Calculated properties

[r2SCAN meta-GGA] Na2H2Te [C2/c]: theoretical minimum direct band gap = 3.52 eV, theoretical Eg (with SOC) = 3.24 eV
[r2SCAN meta-GGA] samarium platinum fluoride (SmPtF₇) [P2₁/c] (remark: 4f levels left out): theoretical minimum direct band gap = 3.01 eV, theoretical Eg (with SOC) = 2.80 eV, theoretical spin-orbit-corrected direct band-gap energy = 2.80 eV
[HSE06 hybrid DFT] Rb3KAu2Bi2 [Pm]: theoretical minimum direct band gap = 1.49 eV, theoretical Eg (with SOC) = 1.33 eV, theoretical spin-orbit-corrected direct band-gap energy = 1.49 eV
[HSE06 hybrid DFT] actinium magnesium hydride (AcMgH₅) [Cmcm]: theoretical minimum direct band gap = 2.77 eV, theoretical Eg (with SOC) = 2.72 eV, theoretical spin-orbit-corrected direct band-gap energy = 2.77 eV
[HSE06 hybrid DFT] strontium hafnium sulfide (SrHfS₃) [R3c]: theoretical minimum direct band gap = 2.30 eV, theoretical Eg (with SOC) = 2.20 eV, theoretical spin-orbit-corrected direct band-gap energy = 2.20 eV
[HSE06 hybrid DFT] thallium plutonium oxide (TlPu₂O₆) [P-31m]: theoretical minimum direct band gap = 1.86 eV
[HSE06 hybrid DFT] K₂MoO₃(C₂O₄)·H₂O [P2₁/c]: theoretical minimum direct band gap = 4.49 eV, theoretical Eg (with SOC) = 4.43 eV
[r2SCAN meta-GGA] monoclinic ScOF [P2₁/c]: theoretical minimum direct band gap = 5.18 eV